{"formula": "Co(0001) (clean surface)", "case": "C atom (bonded to 3 H and C) of intact adsorbed butanal, areal coverage of 1.19 per square nanometer", "xc": "r2SCAN ΔSCF on r2SCAN+rVV10 geometries", "remark": "not checked against measurements; the hole is probably overscreened in this small cell; a charge-transfer final state, so the main line may lie higher", "core-level C 1s binding-energy shift (relative to C bonded to 3 H and C in gaseous butanal, after adding the adsorbate-free surface's work function) [eV]": -0.34, "final-state (screening) part of the C 1s shift (relative to C bonded to 3 H and C in gaseous butanal, after adding the adsorbate-free surface's work function) [eV]": -1.08}
{"formula": "amorphous ternary oxide containing gallium and zinc in a mole ratio of 5 to 1", "case": "H atom (neighbours Ga at 1.66 Å (which has 4 O), Ga at 1.87 Å (4 O); nearest O at 2.24 and 2.35 Å) at interstitial H (charge -1; as H on metal; nearest metals Ga at 1.7 Å, Ga at 1.9 Å, Ga at 2.7 Å, Ga at 3.3 Å and Ga at 3.4 Å)", "xc": "r²SCAN", "remark": "such values missed their lab check, which had only other elements; a learned potential made the glass; usually not the lowest form at this charge", "NQCC C_Q for ²H [MHz]": 0.048, "EFG asymmetry parameter η": 0.63}
{"formula": "beta-Ga2O3", "sg": "C2/m, no. 12", "case": "complex of lithium at the gallium position and an oxygen vacancy (Li_Ga–V_O), with the O site 3-coordinated by Ga (⟨d⟩ = 1.91 Å) and the Ga site 6-coordinated by O (⟨d⟩ = 2.00 Å), net spin moment 1 μ_B at q = -1, 0 μ_B at q = -2, q = -2 metastable", "xc": "HSE06", "remark": "one charge is never the lowest (negative U); such barriers missed their lab check, and real ones can be far lower", "classical electron-capture energy barrier from the crossing of the configuration-coordinate curves, initial charge -1 [eV]": 0.13, "Marcus barrier for conduction-band electron capture by the -1 charge state [eV]": 0.12}
{"formula": "OH-terminated amorphous HfO2 (6.7 OH nm⁻²)", "case": "N atom (in C9H17N2Zr; bonded to 2 C and Zr, and to Hf of the surface) of the adsorbed product of the step O-H* + ZrCp(NMe2)3 → O-Zr(C5H5)(NMe2)2* + HNMe2, areal coverage of 0.84 per square nanometer", "xc": "HSE06 ΔSCF on r2SCAN+rVV10 geometries", "remark": "not checked against measurements; one small patch, and a learned potential made the glass; the product may have lower forms", "N 1s core-level binding-energy shift relative to N bonded to 2 C and Zr in gaseous ZrCp(NMe2)3, averaged over 3 such atoms [eV]": -0.42}